The reaction Si-O + H2O → Si-OH + H-O of one molecule with one Si-O bond in CaMgSi2O6 glass (at one 1.62 Å bond picked as typical, with the attacked Si bonded to 4 O, and the leaving O to 1 Si and 2 Ca at angles of 94° and 108° to the bond, with the molecule beside it, before it reacts) was studied in r²SCAN+rVV10 (remark: a learned potential made the glass; other bonds change too), where its net Bader charge of the silicon atom under attack equals 3.20 e, its AIM charge on the departing oxygen atom equals -1.55 e, its Bader charge on the O atom of the molecule equals -1.30 e and its Bader charge of the transferred hydrogen equals 0.64 e.
The reaction Si-H + HF → Si-F + H2 of one molecule with one Si-H bond in amorphous SiN:H network in which H makes up 20% of the atoms (Si44N62H26 cell) (at one 1.49 Å bond picked for a low product, with the attacked Si bonded to 1 H and 3 N, and the leaving H to 1 Si, with the molecule beside it, before it reacts) was studied in r²SCAN+rVV10 (remark: the glass is a bond-switching model), where its net Bader charge of the silicon atom under attack equals 3.00 e, its AIM charge on the departing hydrogen atom equals -0.67 e, its Bader charge on the F atom of the molecule equals -0.82 e and its Bader charge of the transferred hydrogen equals 0.72 e.
Within r²SCAN+rVV10, the reaction Si-F + HBr → Si-Br + HF of one molecule with one Si-F bond in F-doped silicon oxide (SiOF) with 7 at.% F (amorphous Si36F8O68 model) (at one 1.58 Å bond picked for a low transition state, with the attacked Si bonded to 1 F and 3 O, and the leaving F to 1 Si, with the molecule beside it, before it reacts) (remark: the glass is a bond-switching model) is found to have a net Bader charge of the silicon atom under attack of 3.28 e, an AIM charge on the departing fluorine atom of -0.84 e, a Bader charge on the Br atom of the molecule of -0.13 e and a Bader charge of the transferred hydrogen of 0.16 e.
The reaction Si-O + H2O → Si-OH + H-O of one molecule with one Si-O bond in amorphous ZrSiO4 (at one 1.64 Å bond picked as typical, with the attacked Si bonded to 4 O, and the leaving O to 1 Si and 2 Zr at angles of 113° and 132° to the bond, at the transition state) was studied in r²SCAN+rVV10 (remark: a learned potential made the glass; other bonds change too; the highest of 3 saddles; the H passes by way of another atom; a higher saddle may lie on the way), where its net Bader charge of the silicon atom under attack equals 3.22 e, its AIM charge on the departing oxygen atom equals -1.48 e, its Bader charge on the O atom of the molecule equals -1.31 e and its Bader charge of the transferred hydrogen equals 0.64 e.
The reaction Si-O + H2O → Si-OH + H-O of one molecule with one Si-O bond in SiO2 in a low-density amorphous state (bare site, one Si–O bond (1.63 Å, Si–O–Si angle 125°) chosen for a low-lying TS, with 4 O around the Si to be attacked and 2 Si around the leaving O) was studied in r²SCAN+rVV10 (remark: the glass is a bond-switching model), where its net Bader charge of the silicon atom under attack equals 3.26 e and its AIM charge on the departing oxygen atom equals -1.63 e.
Within r²SCAN+rVV10, the reaction Si-C + HCl → Si-Cl + H-C of one molecule with one Si-C bond in hydrogenated amorphous silicon carbonitride (SiCN:H) with 39% H (modelled as Si36N22C28H54) (at one 1.87 Å bond picked as typical, with the attacked Si bonded to 1 N and 3 C, and the leaving C to 2 H and 2 Si at angles of 105°, 113° and 117° to the bond, at the transition state) (remark: the glass is a bond-switching model; the highest of 2 saddles) is found to have a net Bader charge of the silicon atom under attack of 2.74 e, an AIM charge on the departing carbon atom of -0.83 e, a Bader charge on the Cl atom of the molecule of -0.71 e and a Bader charge of the transferred hydrogen of -0.08 e.
Within r²SCAN+rVV10, the reaction Si-O + H2S → Si-SH + H-O of one molecule with one Si-O bond in amorphous carbon-doped silicon oxide (SiCOH) with a methyl/Si molar ratio of two thirds (represented by Si27C18O45H54) (for one 1.62 Å bond taken as typical, leaving O linking 2 Si at 139°, attacked Si 4-fold coordinated by O, before uptake of the gas molecule) (remark: the glass is a bond-switching model) is found to have a net Bader charge of the silicon atom under attack of 3.26 e and an AIM charge on the departing oxygen atom of -1.65 e.
Within r²SCAN+rVV10, the reaction Si-H + H2O → Si-OH + H2 of one molecule with one Si-H bond in a-SiCN:H (21 at.% H, Si46N32C26H28) (at one 1.46 Å bond picked as typical, with the attacked Si bonded to 1 H and 3 N, and the leaving H to 1 Si, with the molecule beside it, before it reacts) (remark: the glass is a bond-switching model; other bonds change too) is found to have a net Bader charge of the silicon atom under attack of 2.98 e, an AIM charge on the departing hydrogen atom of -0.67 e, a Bader charge on the O atom of the molecule of -1.29 e and a Bader charge of the transferred hydrogen of 0.60 e.
The reaction Si-C + H2 → Si-H + H-C of one molecule with one Si-C bond in amorphous SiOCN network in which 11% of the atoms are hydrogen (simulation cell Si40O40N18C10H14) (at one 1.83 Å bond picked as typical, with the attacked Si bonded to 1 O, 1 N and 2 C, and the leaving C to 4 Si at angles of 105°, 107° and 117° to the bond, before the molecule comes) was studied in r²SCAN+rVV10 (remark: the glass is a bond-switching model), where its net Bader charge of the silicon atom under attack equals 2.99 e and its AIM charge on the departing carbon atom equals -2.84 e.
Within r²SCAN+rVV10, the reaction Si-O + HCl → Si-Cl + H-O of one molecule with one Si-O bond in amorphous phosphosilicate with a 1:8 phosphorus-to-silicon atom ratio (represented by Si32P4O74) (transition state for attack on a representative 1.62 Å Si–O bond, attacked Si coordinated by 4 O, leaving O by 2 Si at 141° to that bond) (remark: the glass is a bond-switching model; other bonds change too; the highest of 2 saddles) is found to have a net Bader charge of the silicon atom under attack of 3.25 e, an AIM charge on the departing oxygen atom of -1.49 e, a Bader charge on the Cl atom of the molecule of -0.72 e and a Bader charge of the transferred hydrogen of 0.61 e.
Within r²SCAN+rVV10, the reaction Si-O + NH3 → Si-NH2 + H-O of one molecule with one Si-O bond in carbon-doped oxide (SiCOH) with one CH3 per Si (amorphous Si22C22O33H66 model) (local environment of one bond selected as typical: 1.63 Å long, 3 O and 1 C on the attacked Si, 2 Si on the outgoing O, whose other bond lies at 133° to it, in the pre-reaction complex) (remark: the glass is a bond-switching model) is found to have a net Bader charge of the silicon atom under attack of 3.15 e, an AIM charge on the departing oxygen atom of -1.64 e, a Bader charge on the N atom of the molecule of -1.20 e and a Bader charge of the transferred hydrogen of 0.42 e.
The reaction Si-O + H2O → Si-OH + H-O of one molecule with one Si-O bond in HfSiO4 glass (at one 1.59 Å bond picked for a low transition state, with the attacked Si bonded to 4 O, and the leaving O to 1 Si and 1 Hf at an angle of 117° to the bond, at the transition state) was studied in r²SCAN+rVV10 (remark: a learned potential made the glass; other bonds change too; the attacked bond doesn't fully break), where its net Bader charge of the silicon atom under attack equals 3.24 e, its AIM charge on the departing oxygen atom equals -1.44 e, its Bader charge on the O atom of the molecule equals -1.31 e and its Bader charge of the transferred hydrogen equals 0.70 e.
Within r²SCAN+rVV10, the reaction Si-O + NH3 → Si-NH2 + H-O of one molecule with one Si-O bond in MgSiO3 glass (at one 1.62 Å bond picked as typical, with the attacked Si bonded to 4 O, and the leaving O to 1 Si and 3 Mg at angles of 80°, 128° and 139° to the bond, with the molecule beside it, before it reacts) (remark: a learned potential made the glass; other bonds change too) is found to have a net Bader charge of the silicon atom under attack of 3.22 e, an AIM charge on the departing oxygen atom of -1.65 e, a Bader charge on the N atom of the molecule of -1.37 e and a Bader charge of the transferred hydrogen of 0.45 e.
The reaction Si-O + NH3 → Si-NH2 + H-O of one molecule with one Si-O bond in amorphous Si2N2O (at one 1.61 Å bond picked as typical, with the attacked Si bonded to 3 O and 1 N, and the leaving O to 2 Si at an angle of 122° to the bond, before the molecule comes) was studied in r²SCAN+rVV10 (remark: a learned potential made the glass), where its net Bader charge of the silicon atom under attack equals 3.23 e and its AIM charge on the departing oxygen atom equals -1.64 e.
The reaction Si-C + H2O → Si-OH + H-C of one molecule with one Si-C bond in amorphous SiOC (9 at.% C, no H, modeled as Si42C10O64) (at one 1.87 Å bond picked as typical, with the attacked Si bonded to 2 O and 2 C, and the leaving C to 4 Si at angles of 101°, 105° and 127° to the bond, with the molecule beside it, before it reacts) was studied in r²SCAN+rVV10 (remark: the glass is a bond-switching model), where its net Bader charge of the silicon atom under attack equals 3.01 e, its AIM charge on the departing carbon atom equals -2.78 e, its Bader charge on the O atom of the molecule equals -1.30 e and its Bader charge of the transferred hydrogen equals 0.64 e.
The reaction Si-O + HF → Si-F + H-O of one molecule with one Si-O bond in Si30C10O55H30 supercell representing OSG (SiCOH) with 1 terminal methyl per 3 Si (final state, one representative site with initial d(Si–O) = 1.62 Å and ∠Si–O–Si = 132°, attacked Si neighbors 4 O, leaving O neighbors 2 Si) was studied in r²SCAN+rVV10 (remark: the glass is a bond-switching model), where its net Bader charge of the silicon atom under attack equals 3.28 e, its AIM charge on the departing oxygen atom equals -1.47 e, its Bader charge on the F atom of the molecule equals -0.84 e and its Bader charge of the transferred hydrogen equals 0.67 e.
Within r²SCAN+rVV10, the reaction Si-N + NH3 → Si-NH2 + H-N of one molecule with one Si-N bond in Hf2Si2O5N2 glass (at one 1.72 Å bond picked as typical, with the attacked Si bonded to 2 O and 2 N, and the leaving N to 3 Si at angles of 109° and 128° to the bond, before the molecule comes) (remark: a learned potential made the glass) is found to have a net Bader charge of the silicon atom under attack of 3.15 e and an AIM charge on the departing nitrogen atom of -2.31 e.
Within r²SCAN+rVV10, the reaction Si-O + H2O → Si-OH + H-O of one molecule with one Si-O bond in borosilicate glass with four B to 15 Si (modelled as Si30B8O72) (at one 1.63 Å bond picked for a low transition state and for a low product, with the attacked Si bonded to 4 O, and the leaving O to 1 B and 1 Si at an angle of 137° to the bond, before the molecule comes) (remark: the glass is a bond-switching model) is found to have a net Bader charge of the silicon atom under attack of 3.27 e and an AIM charge on the departing oxygen atom of -1.62 e.
Within r²SCAN+rVV10, the reaction Si-N + HF → Si-F + H-N of one molecule with one Si-N bond in silicon-rich hydrogenated amorphous silicon nitride (SiN:H) with 13% H (modelled as Si52N56H16) (at one 1.78 Å bond picked for a low transition state, with the attacked Si bonded to 3 N and 1 Si, and the leaving N to 3 Si at angles of 103° and 113° to the bond, in the product) (remark: the glass is a bond-switching model; the attacked bond doesn't fully break) is found to have a net Bader charge of the silicon atom under attack of 2.68 e, an AIM charge on the departing nitrogen atom of -2.00 e, a Bader charge on the F atom of the molecule of -0.87 e and a Bader charge of the transferred hydrogen of 0.46 e.
Within r²SCAN+rVV10, the reaction Si-O + H2 → Si-H + H-O of one molecule with one Si-O bond in amorphous SiO2 (OH/Si = 1/6, modeled as Si36O75H6) (initial state with the molecule next to one 1.64 Å bond chosen for a low-lying TS, where the attacked Si has 4 O neighbors and the leaving O has 2 Si, at 120° to that bond) (remark: the glass is a bond-switching model) is found to have a net Bader charge of the silicon atom under attack of 3.26 e, an AIM charge on the departing oxygen atom of -1.62 e, a net Bader charge on the reacting molecule's attacking H of -0.01 e and a Bader charge of the transferred hydrogen of 0.02 e.
The reaction Si-H + H2O → Si-OH + H2 of one molecule with one Si-H bond in hydrogenated a-Si containing 10 atomic percent hydrogen (represented by H12Si108) (at one 1.49 Å bond picked as typical, with the attacked Si bonded to H at 1.49, H at 1.49, Si at 2.34 and Si at 2.36 Å, and the leaving H to 1 Si, with the molecule beside it, before it reacts) was studied in r²SCAN+rVV10 (remark: a learned potential made the glass), where its net Bader charge of the silicon atom under attack equals 1.23 e, its AIM charge on the departing hydrogen atom equals -0.64 e, its Bader charge on the O atom of the molecule equals -1.28 e and its Bader charge of the transferred hydrogen equals 0.61 e.
The reaction Si-C + H2 → Si-H + H-C of one molecule with one Si-C bond in hydrogenated amorphous silicon carbide (SiC:H) with 42% H (modelled as Si40C44H60) (at one 1.97 Å bond picked for a low transition state, with the attacked Si bonded to 3 C and 1 Si, and the leaving C to 2 H and 2 Si at angles of 103°, 110° and 130° to the bond, at the transition state) was studied in r²SCAN+rVV10 (remark: the glass is a bond-switching model; other bonds change too), where its net Bader charge of the silicon atom under attack equals 2.11 e, its AIM charge on the departing carbon atom equals -1.15 e, its net Bader charge on the reacting molecule's attacking H equals -0.38 e and its Bader charge of the transferred hydrogen equals 0.10 e.
Within r²SCAN+rVV10, the reaction Si-O + HF → Si-F + H-O of one molecule with one Si-O bond in organosilicate glass (SiCOH) with 25% of the bridging O atoms replaced by CH2 (Si32C16O48H32 supercell) (at one 1.62 Å bond picked for a low transition state, with the attacked Si bonded to 3 O and 1 C, and the leaving O to 2 Si at an angle of 127° to the bond, before the molecule comes) (remark: the glass is a bond-switching model) is found to have a net Bader charge of the silicon atom under attack of 3.15 e and an AIM charge on the departing oxygen atom of -1.64 e.
The reaction Si-O + NH3 → Si-NH2 + H-O of one molecule with one Si-O bond in amorphous Si4O5N2 (at one 1.65 Å bond picked for a low transition state, with the attacked Si bonded to 2 O and 2 N, and the leaving O to 2 Si at an angle of 91° to the bond, with the molecule beside it, before it reacts) was studied in r²SCAN+rVV10 (remark: a learned potential made the glass), where its net Bader charge of the silicon atom under attack equals 3.17 e, its AIM charge on the departing oxygen atom equals -1.62 e, its Bader charge on the N atom of the molecule equals -1.44 e and its Bader charge of the transferred hydrogen equals 0.44 e.